Simulation summary

RbLi2YCl6 (space group R-3); r²SCAN (remark: doubtful); orientationally averaged effective hole mass (harmonic average) 1.577 m₀